With DFT-HSE06, we obtain for Zn2NH (Fddd) an average volume per atom of 10.4 Å3/atom.

Calculations on trigonal SrMg₅P₄(112̄0) surface (P3̄m1) (8.4 Å film) with HISS (remark: doubtful: it includes the strain energy of another functional's geometry) yield a surface formation energy of 0.92 J m⁻².

With DFT-r2SCAN, we obtain for a Sb_Al center in tetragonal MnAl (manganese aluminum) (P4/mmm) (1 in 16) a D(E) averaged from about 0.4 eV below to about 0.4 eV above EF of 0.496 states/eV per atom, a spin polarization near the Fermi level of -38.44 % and a largest on-site spin moment of 2.637 μ_B.

With DFT-PBEsol, we obtain for FrAlGe (P4/nmm) a formation enthalpy of -0.17 eV/atom.